With r²SCAN, we obtain for a neutral Zn vacancy (site 4 of 4) in Zn4TeSe3 (space group R3m) (32-atom cell, from the pure elements) (remark: doubtful: it includes the strain energy of another functional's geometry) a defect formation energy of 2.8 eV.
With MACE-MPA-0 (machine-learned potential), we obtain for the (100) surface of KCuMnS2 (space group I-4m2) (3.9 Å film) a surface formation energy of 0.3 J/m^2.